[r²SCAN+rVV10 shifted to the HSE06 gap] Tl2(C2H2O4)(C2O4) (P21/c): refractive index at 589 nm (along b) = 1.82, refractive index at 589 nm (at 4° from c) = 1.83, refractive index at 589 nm (nearly perpendicular to the bc plane) = 1.97
[r²SCAN+rVV10 shifted to the HSE06 gap] C11H9ClN4O4 (P-1): refractive index at 589 nm (at 23° from b) = 1.64, refractive index at 589 nm (at 41° from a) = 1.89, refractive index at 589 nm (nearly perpendicular to the ab plane) = 2.08
[r²SCAN+rVV10 shifted to the HSE06 gap] CH6O8P2Pu (P21/c): refractive index at 589 nm (along b) = 1.78, refractive index at 589 nm (at 37° from a) = 1.80, refractive index at 589 nm (at 51° from c) = 1.81
[r²SCAN shifted to the HSE06 gap] LiGdS2 (I41/amd): refractive index at 589 nm (across c) = 2.51, refractive index at 589 nm (along c) = 2.48
[r²SCAN shifted to the HSE06 gap] IrPdLaO6 (P-31c): refractive index at 589 nm (across c) = 3.14, refractive index at 589 nm (along c) = 2.47
[r²SCAN+rVV10 shifted to the HSE06 gap] FrK2H3 (P-3m1): refractive index at 589 nm (across c) = 1.75, refractive index at 589 nm (along c) = 1.76
[r²SCAN+U shifted to the HSE06 gap] Ni7Li5O12 (C2): refractive index at 589 nm (at 29° from a) = 2.67, refractive index at 589 nm (at 21° from c) = 3.25, refractive index at 589 nm (along b) = 3.55
[r²SCAN shifted to the HSE06 gap] PbZrO3 (Pba2): refractive index at 589 nm (along a) = 2.36, refractive index at 589 nm (along b) = 2.38, refractive index at 589 nm (along c) = 2.36 [measured: PbZrO3 (Pbam): refractive index = 2.16 (at 589 nm, least principal value), refractive index = 2.18 (at 589 nm, middle principal value)]
[r²SCAN+rVV10 shifted to the HSE06 gap] C28H16Cd2N4O8 (P-1): refractive index at 589 nm (at 51° from c) = 1.63, refractive index at 589 nm (at 42° from b) = 1.90, refractive index at 589 nm (at 48° from a) = 2.19
[r²SCAN+U shifted to the HSE06 gap] CrP3O9 (C2/c): refractive index at 589 nm (along b) = 1.63, refractive index at 589 nm (at 53° from a) = 1.65, refractive index at 589 nm (at 17° from c) = 1.67
[r²SCAN+rVV10 shifted to the HSE06 gap] PaKI6 (C2/m): refractive index at 589 nm (at 29° from c) = 2.19, refractive index at 589 nm (at 13° from a) = 2.22, refractive index at 589 nm (along b) = 2.24
[r²SCAN+U shifted to the HSE06 gap] Na3NiO3 (P-1): refractive index at 589 nm (at 53° from a) = 1.70, refractive index at 589 nm (at 38° from a) = 1.91, refractive index at 589 nm (at 28° from b) = 2.01